First-principles data

When a parallel bilayer of MoSe2 sliding from AbA BcB to AbA CaC stacking (under a vertical pressure of 1 GPa, sites lettered from the bottom, anions in capitals) is calculated with rev-vdW-DF2 (remark: the same calculation in r2SCAN+rVV10 missed its lab check; sensitive to the choice of valence shells), the shear soliton width (Frenkel-Kontorova model) is 3.14 nm.
When a 2 QL α-In$_{2}$Se$_{3}$ film (octahedral sides in, tetrahedral sides out) sheared from AbBcA BaCcB to AbBcA CbAaC stacking order (P$_{⊥}$ = 0.5 GPa, sites bottom → top, anions uppercase) is calculated with DFT-LDA (remark: the same calculation in r2SCAN+rVV10 missed its lab check; a layer's own planes slip at some shifts, so it may keep its form only by symmetry), the shear soliton width (Frenkel-Kontorova model) is 2.74 nm.